Q: What does PBE0@PBE give for Si2CN4 in Aea2, no. 41 (ε_biax = +3.6% in the (001) plane, all other strains zero)?
A: The computed band gap is 6.24 eV.

Task: estimate the SCAN result for ilmenite-type ZnSnO3 (remark: doubtful: it includes the strain energy of another functional's geometry).
Answer: formation energy -1.72 eV/atom